Calculated properties

Al4Ir3Pt [P2/m] by r2SCAN meta-GGA => density of states within about 0.2 eV of the Fermi level 0.324 states/eV per atom
InY4Zn3 [R-3m] by GGA-PBEsol => density of states within about 0.2 eV of the Fermi level 0.951 states/eV per atom
AlB4NP4 [R3m], under an applied pressure of 5 GPa by rSCAN => density of states within about 0.2 eV of the Fermi level 0.163 states/eV per atom
BaCuHO [P4/nmm] by r2SCAN meta-GGA => density of states within about 0.2 eV of the Fermi level 0.072 states/eV per atom
CuHf3 [P4/mmm] by AM05 => density of states within about 0.2 eV of the Fermi level 0.831 states/eV per atom, mean Fermi velocity 2.917 10⁵ m/s
GeIrTe4 [P2/m], keeping the IrSnTe4 lattice by OFR2 => density of states within about 0.2 eV of the Fermi level 0.432 states/eV per atom
Fe2LaO5Sr [P4/mmm] by HSE06 hybrid DFT => density of states within about 0.2 eV of the Fermi level 0.064 states/eV per atom, spin polarisation near the Fermi level -100 %, largest spin moment on one atom 3.942 μB
CuGe2La2Ni [P-6m2], (0001) biaxial strain, ε = -1% by r2SCAN meta-GGA => density of states within about 0.2 eV of the Fermi level 0.478 states/eV per atom
Mg4RhPd2Ag [R-3m], +3% biaxial strain in the (0001) plane by vdW-DF3-opt1 => density of states within about 0.2 eV of the Fermi level 0.429 states/eV per atom
beta′-RuTa by GGA-PBEsol => density of states within about 0.2 eV of the Fermi level 0.992 states/eV per atom, mean Fermi velocity 4.945 10⁵ m/s
Se2Ti [P6_3mc], under an applied pressure of 3 GPa by r2SCAN+rVV10 (remark: doubtful: the average over energy may be far from the value at the Fermi level itself, and can even change the other way) => density of states within about 0.2 eV of the Fermi level 0.285 states/eV per atom
BaPd2Sb2Zr [P-3m1] by r2SCAN meta-GGA => density of states within about 0.2 eV of the Fermi level 0.445 states/eV per atom
Ru3Co2Si5 [R-3m] by GGA-PBEsol => density of states within about 0.2 eV of the Fermi level 0.514 states/eV per atom, spin polarisation near the Fermi level 41.51 %, largest spin moment on one atom 0.602 μB
Fe2CoPt2Ni3 [Pmmm] by r2SCAN meta-GGA => density of states within about 0.2 eV of the Fermi level 0.413 states/eV per atom, spin polarisation near the Fermi level -28.49 %, largest spin moment on one atom 3.264 μB
GaSe4Zr2 [P2/m] by GGA-PBEsol => density of states within about 0.2 eV of the Fermi level 0.344 states/eV per atom
L10 RhV by DFT-LDA => density of states within about 0.2 eV of the Fermi level 1.113 states/eV per atom, mean Fermi velocity 4.323 10⁵ m/s